Q: What does GFN1-xTB (tight binding) give for Ge3Si [Cm]?
A: The theoretical gap between filled and empty levels is 0.164 eV.